Computed values

We ran DFT-r2SCAN on a (211)-oriented surface of GaPdZr₄ [P4/mcc] and found that its surface energy is 1.73 J/m2.
We ran DFT-r2SCAN on a (110)-oriented surface of Pt₄Ni₄Fe [I4/mmm] and found that its surface energy is 2.04 J/m2.
When a (100)-oriented surface of Ta₇Rh₈Sr₁₆SbO₄₈ [I4/m] is calculated with DFT-r2SCAN, the surface energy is 1.54 J/m2.
When a (100)-oriented surface of Sn₂Rh₂Ti [Pmmn] is calculated with DFT-r2SCAN, the surface energy is 1.21 J/m2.